PET-OMat-S (machine-learned potential) run on Ni₈Al (space group I4/mmm, tetragonal) (remark: without LO-TO splitting) finished: top zone-centre optical mode = 335 cm^-1
EAM (force field) run on ZrPtPd₄ (space group F4̄3m, cubic) finished: K_0 = 201 GPa
MACE-MPA-0+D3(BJ) (machine-learned potential) run on Sr₈AuAs₅ (space group I4̄, tetragonal), neutral As vacancy (site 2 of 2), 28-atom cell, from the pure elements finished: formation energy = 2.8 eV
DFT (r2SCAN) run on Y₄Cu₄O₄SeS₃ (space group I4mm, tetragonal) finished: formation energy from the elements = -2.2 eV per atom
DFT (LDA) run on Pb₂CdSe₃ (space group P3̄m1, trigonal), (101̄0) face, 14.6 Å film finished: electron affinity χ = 4.2 eV
r2SCAN+SOC run on Tl2PdClBr3 (space group Amm2) finished: CBM effective mass = 0.78 mₑ
MACE-MPA-0+D3(BJ) (machine-learned potential) run on Cs₂RbInI₄ (space group P2/m, monoclinic), S-on-I substitution (next to 3 Cs, 1 In and 2 Rb), 1 in 16 finished: energy of substitution = 1.6 eV
DFT (r2SCAN) run on PdAu₂Sn₆ (space group C2/m, monoclinic), (100) face, 15.1 Å film finished: electron work function = 4.4 eV
PET-OMat-S (machine-learned potential) run on Mn₄Fe₂GeSi (space group P4̄m2, tetragonal), neutral Si-on-Mn antisite (site 3 of 3), 32-atom cell, from the pure elements finished: formation energy = 1.3 eV
N12 run on Fe₃Co₃NiPt (space group C2/m, monoclinic) finished: net spin moment = 1.7 μ_B/atom
DFT-PBEsol run on Ta₂NbCN₂ (space group P3m1, trigonal), (112̄0) face, 8.9 Å film finished: surface energy γ = 3.2 J/m^2
r2SCAN+SOC run on LaYGaAl (space group F4̄3m, cubic), neutral Al vacancy, 32-atom cell finished: DOS within ~0.4 eV of E_F = 0.517 states/eV per atom